{"formula": "BeCu2GeTe4", "sg": "I-42m, #121", "xc": "hybrid DFT (HSE06)", "theoretical least direct gap [eV]": 0.34, "theoretical band gap with spin-orbit coupling [eV]": 0.00}
{"formula": "ordered In1.5Ga0.5O3", "sg": "Ia-3, #206", "case": "copper in an interstitial position", "xc": "the study of a defect (r2SCAN, against HSE06's band edges)", "defect's formation energy in mid-gap, under the growth that favours it [eV]": 1.18, "interstitial's formation energy in mid-gap, from its element [eV]": 1.18}
{"formula": "Hf6NSc", "sg": "C2/c, #15", "xc": "DFT (PBEsol)", "formation energy [eV per atom]": -0.5}
{"formula": "Br2Cl2Zr", "sg": "P2/c, #13", "xc": "hybrid DFT (HSE06)", "theoretical band gap [eV]": 4.0}